We ran transition-state theory on optB88-vdW//r²SCAN+rVV10 (no better than guessing on published processes) on the initial uptake of tetrakis(dimethylamido)hafnium after the inhibitor acetylacetone (enol) (100 Pa; a layer with a one-molecule gap in each cell wherever it stays) on clean Pt(111) surface versus an a-HfO2 surface with 6.7 OH groups per nm² (under 10 Pa of precursor) (remark: r2SCAN+rVV10 missed its lab check on sticking probabilities; first steps on ideal surfaces, not a film's selectivity; one patch of a glass that a learned potential made; the limits are for a further step that takes 1 s or no time; this approach missed its lab check on selectivity; uptake on HfO2 is rough; uptake on Pt(111) may be too high) and found that its lower bound on the orders of magnitude by which uptake is faster on Pt(111) than on HfO2 at 150 °C is 4.8, its lower bound on the orders of magnitude by which uptake is faster on Pt(111) than on HfO2 at 250 °C is 5.0, its lower bound on the orders of magnitude by which uptake is faster on Pt(111) than on HfO2 at 350 °C is 4.3, its upper limit of log10 of the uptake rate on Pt(111) over that on HfO2 at 150 °C is 15.4, its upper limit of log10 of the uptake rate on Pt(111) over that on HfO2 at 250 °C is 13.7 and its upper limit of log10 of the uptake rate on Pt(111) over that on HfO2 at 350 °C is 11.6.